First-principles data

Crystal  Symmetry  System  Method  Remark  Result
fcc Ir  Fm-3m  vanadium (V, which isn't a vacancy) on Ir's site  RPBE  the same calculation in PBEsol missed its lab check  diagonal component of the isotropic elastic dipole tensor, P$_{11}$ = P$_{22}$ = P$_{33}$ (positive for lattice expansion) -2.9 eV
Nb  Im-3m  Al on Nb's site  PBEsol  this method missed its lab check  diagonal component of the isotropic elastic dipole tensor, P$_{11}$ = P$_{22}$ = P$_{33}$ (positive for lattice expansion) -2.5 eV
MgO  Fm$\bar{3}$m, cubic  Pt$_{\mathrm{Mg}}$, most stable configuration of each charge state  r2SCAN  not checked against measurements  isotropic elastic dipole in charge state +2 with the Fermi level at the VBM (positive for lattice expansion) 5.7 eV
rock-salt NZr  Fm$\bar{3}$m, cubic  S$_{\mathrm{N}}$  RPBE  not checked against measurements  diagonal component of the isotropic elastic dipole tensor, P$_{11}$ = P$_{22}$ = P$_{33}$ (positive for lattice expansion) 17.3 eV
B2 RuAl  Pm-3m  Li on Ru's site  r2SCAN  not checked against measurements  diagonal component of the isotropic elastic dipole tensor, P$_{11}$ = P$_{22}$ = P$_{33}$ (positive for lattice expansion) 2.3 eV
fcc Pt  -  Be$_{\mathrm{Pt}}$  PBEsol  this method missed its lab check  diagonal component of the isotropic elastic dipole tensor, P$_{11}$ = P$_{22}$ = P$_{33}$ (positive for lattice expansion) -8.8 eV
diamond cubic Si  Fd-3m  interstitial Cr, in its lowest form at each charge  r2SCAN  -  isotropic elastic dipole in charge state +1 with the Fermi level at the VBM (positive for lattice expansion) 4.6 eV
Ag  Fm-3m  Ta on Ag's site  PBEsol  this method missed its lab check  diagonal component of the isotropic elastic dipole tensor, P$_{11}$ = P$_{22}$ = P$_{33}$ (positive for lattice expansion) 0.7 eV
Al  Fm$\bar{3}$m, cubic  Zr$_{\mathrm{Al}}$  RPBE  the same calculation in PBEsol missed its lab check  diagonal component of the isotropic elastic dipole tensor, P$_{11}$ = P$_{22}$ = P$_{33}$ (positive for lattice expansion) 3.9 eV
Au  Fm$\bar{3}$m, cubic  Ta$_{\mathrm{Au}}$  r2SCAN  the same calculation in PBEsol missed its lab check  diagonal component of the isotropic elastic dipole tensor, P$_{11}$ = P$_{22}$ = P$_{33}$ (positive for lattice expansion) 0.3 eV
body-centered cubic Mo  -  Ir$_{\mathrm{Mo}}$  r2SCAN  the same calculation in PBEsol missed its lab check  diagonal component of the isotropic elastic dipole tensor, P$_{11}$ = P$_{22}$ = P$_{33}$ (positive for lattice expansion) -2.6 eV
fcc Rh  -  Sn$_{\mathrm{Rh}}$  PBEsol  this method missed its lab check  diagonal component of the isotropic elastic dipole tensor, P$_{11}$ = P$_{22}$ = P$_{33}$ (positive for lattice expansion) 10.0 eV
CsCl-type AlNi  -  Al$_{\mathrm{Ni}}$  RPBE  not checked against measurements  diagonal component of the isotropic elastic dipole tensor, P$_{11}$ = P$_{22}$ = P$_{33}$ (positive for lattice expansion) 6.5 eV
BN  F-43m  B on N's site, in its lowest form at each charge  r2SCAN  not checked against measurements  isotropic elastic dipole in charge state -2 with the Fermi level at the VBM (positive for lattice expansion) 14.0 eV
zinc-blende GeSi  F$\bar{4}$3m, cubic  S$_{\mathrm{Si}}$, ordered alloy, lowest-energy configuration for each charge state  DD-r²SCAN  not checked against measurements  principal value of the isotropic elastic dipole tensor, P, for q = 0 (positive = expansive) 2.4 eV
Cu  Fm$\bar{3}$m, cubic  In$_{\mathrm{Cu}}$  r2SCAN  the same calculation in PBEsol missed its lab check  diagonal component of the isotropic elastic dipole tensor, P$_{11}$ = P$_{22}$ = P$_{33}$ (positive for lattice expansion) 10.0 eV
diamond (C)  -  Sb$_{\mathrm{C}}$, most stable configuration of each charge state  DD-r²SCAN  -  isotropic elastic dipole in charge state +1 with the Fermi level at the VBM (positive for lattice expansion) 49.6 eV
fcc Ni  -  Ag$_{\mathrm{Ni}}$  RPBE  this method missed its lab check  diagonal component of the isotropic elastic dipole tensor, P$_{11}$ = P$_{22}$ = P$_{33}$ (positive for lattice expansion) 8.1 eV
CaF2-type NiSi$_{2}$  -  Al$_{\mathrm{Ni}}$  RPBE  not checked against measurements  diagonal component of the isotropic elastic dipole tensor, P$_{11}$ = P$_{22}$ = P$_{33}$ (positive for lattice expansion) 11.3 eV
cubic CTa  -  Vac$_{\mathrm{C}}$  PBEsol  not checked against measurements  diagonal component of the isotropic elastic dipole tensor, P$_{11}$ = P$_{22}$ = P$_{33}$ (positive for lattice expansion) -3.2 eV
zinc-blende GaP  F-43m  vacancy of Ga, in its lowest form at each charge  HSE06  not checked against measurements  isotropic elastic dipole in charge state -3 with the Fermi level at the VBM (positive for lattice expansion) -6.4 eV
fluorite-type CoSi$_{2}$  Fm$\bar{3}$m, cubic  Be$_{\mathrm{Co}}$  RPBE  not checked against measurements  diagonal component of the isotropic elastic dipole tensor, P$_{11}$ = P$_{22}$ = P$_{33}$ (positive for lattice expansion) -0.7 eV
theta-NTa  P$\bar{6}$m2, hexagonal  W$_{\mathrm{Ta}}$  r2SCAN  a doubtful electronic state; not checked against measurements  diagonal component of the isotropic elastic dipole tensor, P$_{11}$ = P$_{22}$ = P$_{33}$ (positive for lattice expansion) -3.6 eV
zinc-blende AlAs  -  Co$_{\mathrm{Al}}$, most stable configuration of each charge state  DD-r²SCAN  not checked against measurements  isotropic elastic dipole in charge state -1 with the Fermi level at the VBM (positive for lattice expansion) -0.4 eV
3C-SiC  F-43m  interstitial Si, in its lowest form at each charge  r2SCAN  not checked against measurements  isotropic elastic dipole in charge state +4 with the Fermi level at the VBM (positive for lattice expansion) 14.3 eV
bcc Fe  Im$\bar{3}$m, cubic  Ti$_{\mathrm{Fe}}$  PBEsol  the same calculation in RPBE missed its lab check  diagonal component of the isotropic elastic dipole tensor, P$_{11}$ = P$_{22}$ = P$_{33}$ (positive for lattice expansion) 5.3 eV
zinc-blende AsGa  -  Na$_{\mathrm{i}}$, in the most stable geometry along its diffusion pathway  PBEsol  the same calculation in r2SCAN missed its lab check  isotropic elastic dipole in charge state +1 with the Fermi level at the VBM (positive for lattice expansion) 7.3 eV
rock-salt NTi  -  Ir$_{\mathrm{Ti}}$  r2SCAN  not checked against measurements  diagonal component of the isotropic elastic dipole tensor, P$_{11}$ = P$_{22}$ = P$_{33}$ (positive for lattice expansion) 3.9 eV
diamond-cubic Ge  Fd$\bar{3}$m, cubic  Ti$_{\mathrm{Ge}}$, most stable configuration of each charge state  HSE06  -  principal value of the isotropic elastic dipole tensor, P, for q = 0 (positive = expansive) 3.3 eV
zinc-blende InP  F$\bar{4}$3m, cubic  N$_{\mathrm{P}}$, most stable configuration of each charge state  r2SCAN  -  principal value of the isotropic elastic dipole tensor, P, for q = 0 (positive = expansive) -10.7 eV
rock-salt CTi  -  Cd$_{\mathrm{Ti}}$  r2SCAN  not checked against measurements  diagonal component of the isotropic elastic dipole tensor, P$_{11}$ = P$_{22}$ = P$_{33}$ (positive for lattice expansion) 11.5 eV
L12 Al$_{3}$Sc  Pm$\bar{3}$m, cubic  Re$_{\mathrm{Sc}}$  RPBE  not checked against measurements  diagonal component of the isotropic elastic dipole tensor, P$_{11}$ = P$_{22}$ = P$_{33}$ (positive for lattice expansion) -5.9 eV